{"formula": "the reaction Rh(cyclo[CH2CH2CHCHCH2CHCHCH])(EtCp)* → Rh(EtCp)* + cyclo[CH2CH2CHCHCH2CHCHCH]* on Rh(111)", "xc": "optB88-vdW//rev-vdW-DF2", "remark": "this method puts whole depositions too far uphill", "reaction energy at infinite separation of the adsorbed species [eV]": -0.27}
{"formula": "clean β2(2×4) reconstruction of GaAs(001)", "case": "reaction GaCl3(g) → GaCl2* + Cl* (dissociative adsorption; GaCl2 goes to the Ga atom and Cl to the As atom) at a threefold atom at the trench's edge and the dimer atom that it bears (bare Ga and bare As), 2.55 nm² surface cell", "xc": "r2SCAN+rVV10", "remark": "not checked against measurements; one fragment hasn't reached its own site; other bonds change too", "overall reaction energy, from the separated reactants to the product [eV]": 0.13}
{"formula": "Ru(0001) (clean surface)", "case": "reaction Ta(NMe2)5 → Ta(NMe2)4* + NMe2* (Ta(NMe2)5 = pentakis(dimethylamido)tantalum) at a full inhibitor layer of aniline (bound by aniline → C6H6N* + ½ H2; 1.9 per nm²), less one molecule per cell,, 1.57 nm² supercell", "xc": "rev-vdW-DF2//r2SCAN+rVV10", "remark": "not checked against measurements", "reaction energy from the separated reactants to the adsorbed products [eV]": -1.12}
{"formula": "the reaction Al(CH3)3Cl* → Al(CH3)3* + Cl* on Cu(111)", "xc": "r2SCAN+rVV10//rev-vdW-DF2", "remark": "this method puts whole depositions too far uphill", "reaction energy at infinite separation of the adsorbed species [eV]": -0.33}
{"formula": "reaction RuH(PF3)4* → RuH(PF3)3* + PF3* on Ru/Si-terminated CsCl-type RuSi(110)", "xc": "r2SCAN+rVV10//rev-vdW-DF2", "remark": "this method puts whole depositions too far uphill", "reaction energy at infinite separation of the adsorbed species [eV]": -2.46}
{"formula": "amorphous SiO2 with 4.1 OH per nm²", "case": "reaction [C2H3O2]* + Hf(MeCp)2Me(OMe) → Me* + [C2H3O2]Hf(MeCp)2(OMe) (Hf(MeCp)2Me(OMe) = methoxo(methyl)bis(methylcyclopentadienyl)hafnium) at a full inhibitor layer of acetic acid (bound by AcOH + OH* → C2H3O2* + H2O; 3.4 per nm²), 1.45 nm² cell", "xc": "r2SCAN+rVV10", "remark": "not checked against measurements; one patch of a glass that a learned potential made; the slab has a lower form", "reaction energy from the separated reactants to the adsorbed products [eV]": -1.55}
{"formula": "Al(CH3)2Cl* + TiF4* -> Al(CH3)2ClF* + TiF3* on γ-TiAl(110) with Al termination", "xc": "r2SCAN+rVV10//rev-vdW-DF2", "remark": "this method puts whole depositions too far uphill; the energy of spin polarization is rev-vdW-DF2's; the slab's lower magnetic state isn't used", "reaction energy at infinite separation of the adsorbed species [eV]": 0.65}
{"formula": "the reaction CH2CCHC* → CH2C* + CHC* on Ir(111)", "xc": "rev-vdW-DF2", "remark": "not checked against measurements", "reaction energy at infinite separation of the adsorbed species [eV]": 0.30}
{"formula": "(001)-(2×1) surface of Si0.5Ge0.5 strained to silicon (−2.0%), hydrogen-terminated away from the reaction site", "case": "reaction Cl* + H* → HCl(g) (recombinative desorption) at neighbouring atoms of two dimers in one row (Si-Cl and Ge-H), 2.36 nm² surface cell", "xc": "RPBE//r2SCAN+rVV10", "remark": "not checked against measurements; a state with two lone dangling bonds may have a lower, spin-polarized form; one random arrangement of the alloy", "reaction energy with products at infinite separation [eV]": 2.45}
{"formula": "surface reaction CH3CH2CH_ads → CH3CH2C_ads + H_ads on single-crystal Mo(321)", "xc": "r2SCAN+rVV10//rev-vdW-DF2", "remark": "not checked against measurements", "reaction energy at infinite separation of the adsorbed species [eV]": -0.84}
{"formula": "the reaction Si2Cl6* → 2 SiCl3* on Ni/Si-terminated NiSi(111)", "xc": "r2SCAN+rVV10//rev-vdW-DF2", "remark": "not checked against measurements", "reaction energy at infinite separation of the adsorbed species [eV]": -1.95}
{"formula": "amorphous Si3N4 with 4.3 NH2 and 4.3 NH per nm²", "case": "reaction N-H* + Ru(tmm)(CO)3 → N-Ru(CO)3(tmm·H)* (Ru(tmm)(CO)3 = tricarbonyl(trimethylenemethane)ruthenium) at a full inhibitor layer of benzotriazole (bound by benzotriazole + NH2* → C6H4N3* + NH3; 3.4 per nm²), 1.16 nm² cell", "xc": "optB88-vdW//r2SCAN+rVV10", "remark": "not checked against measurements; its edge-sharing tetrahedra may be unusually reactive; one patch of a glass that a learned potential made; the slab has a lower form", "reaction energy from the separated reactants to the adsorbed products [eV]": 1.52}
{"formula": "Pt(111) (clean surface)", "case": "reaction Mo(PhEt)2 → Mo(PhEt)* + PhEt* (Mo(PhEt)2 = bis(ethylbenzene)molybdenum), 1.07 nm² supercell", "xc": "optB88-vdW//r2SCAN+rVV10", "remark": "not checked against measurements; a structure isn't fully relaxed; its electronic state is in doubt", "reaction energy from the separated reactants to the adsorbed products [eV]": -3.69}
{"formula": "Si(111) whose top-layer Si atoms each carry one H", "case": "etch step (*Si)GeBr3 → *SiBr + GeBr2(g) (GeBr2 leaving), 1.15 nm² surface cell", "xc": "r2SCAN+rVV10", "remark": "this method missed its lab check on desorption", "ΔE_rxn (to separated products) [eV]": 0.78, "desorption energy of the gaseous reaction product [eV]": 0.37}
{"formula": "p-OSG (SiCOH) with 2 CH3 per 3 Si (cell composition Si27C18O45H54)", "case": "reaction Si-O + H2 → Si-H + H-O of one molecule with one Si-O bond, mean value for 3 representative bonds", "xc": "r2SCAN on r2SCAN+rVV10 geometries", "remark": "the same calculation in r2SCAN+rVV10 missed its lab check on reaction energies; the glass is a bond-switching model", "overall reaction energy from the free gas molecule and guest-free glass to the product (negative if downhill) [eV]": 1.31}
{"formula": "a-TiO2 slab with 4.1 surface OH per nm²", "case": "reaction O-H* + HfI4 → O-HfI3* + HI, 1.46 nm² supercell", "xc": "optB88-vdW//r2SCAN+rVV10", "remark": "not checked against measurements; one patch of a glass that a learned potential made", "reaction energy from the separated reactants to the adsorbed products [eV]": -1.78, "overall reaction energy, separated reactants to separated products [eV]": -1.26, "reaction energy for desorption of the gaseous product [eV]": 0.53}
{"formula": "Cu2O(100) slab with 5.6 bridge-bonded OH per nm² (native Cu oxide model)", "case": "reaction [C6H6N]* + HfCl4 → Cl* + [C6H6N]HfCl3 at a full inhibitor layer of aniline (bound by aniline + OH* → C6H6N* + H2O; 4.2 per nm²), 1.43 nm² supercell", "xc": "optB88-vdW//r2SCAN+rVV10", "remark": "not checked against measurements; in the adsorbed product the ligand only bridges to the surface", "reaction energy from the separated reactants to the adsorbed products [eV]": 0.53}
{"formula": "W(110) + 0.9 F nm⁻² (terrace)", "case": "etch step *W + *F → WF(g) (the W is an adatom, and takes F from the terrace), 1.13 nm² surface cell", "xc": "r2SCAN+rVV10", "remark": "not checked against measurements; the open-shell product is less sure", "ΔE_rxn (to separated products) [eV]": 6.56, "desorption energy of the gaseous product from its lowest adsorbed form found [eV]": 7.23}
{"formula": "clean (100)-oriented TiN surface", "case": "reaction MoO2Cl2 → MoO2Cl2* (between the inhibitors) at a full inhibitor layer of butyltrihydroxysilane (bound by Si(nBu)(OH)3 → SiC4H11O3* + ½ H2; 5.6 per nm²), less one molecule per cell,, 1.78 nm² supercell", "xc": "optB88-vdW//r2SCAN+rVV10", "remark": "not checked against measurements", "reaction energy from the separated reactants to the adsorbed products [eV]": -1.38}
{"formula": "CH3NH2(ads) → CH3NH(ads) + H(ads) on hexagonal MoSi2(10-11) (Si termination)", "xc": "rev-vdW-DF2", "remark": "not checked against measurements", "reaction energy at infinite separation of the adsorbed species [eV]": -0.55}
{"formula": "hydroxylated m-HfO2(-111) (2.3 terminal OH nm⁻², 2.3 bridging OH nm⁻²)", "case": "reaction O-H* + WF6 → O-WF5* + HF (first ligand exchange), 1.31 nm² surface cell", "xc": "r2SCAN+rVV10", "remark": "not checked against measurements", "energy of reaction from isolated reactants to isolated products, at the best site identified [eV]": -2.30}
{"formula": "4H-polytype SiC(0001) otherwise covered by H", "case": "reaction C2H4(g) → C2H4* (addition to dangling bonds; one C atom bonds to each site) at two neighbouring top atoms (bare Si and bare Si), 0.98 nm² surface cell", "xc": "ωB97M-V//r2SCAN+rVV10", "remark": "not checked against measurements; its electronic state is in doubt", "overall reaction energy, from the separated reactants to the product [eV]": -4.35}
{"formula": "SiN* dissociation to N* and Si* on the Al/Co-terminated CoAl(110) surface", "xc": "optB88-vdW//rev-vdW-DF2", "remark": "not checked against measurements", "reaction energy at infinite separation of the adsorbed species [eV]": -0.07}
{"formula": "splitting of surface-bound Mo(NH2)F2 into surface-bound Mo(NH2)F and one fluorine adatom on the (001) face of beta-Mo2N terminated by molybdenum and nitrogen", "xc": "optB88-vdW//rev-vdW-DF2", "remark": "this method puts whole depositions too far uphill", "reaction energy at infinite separation of the adsorbed species [eV]": -0.05}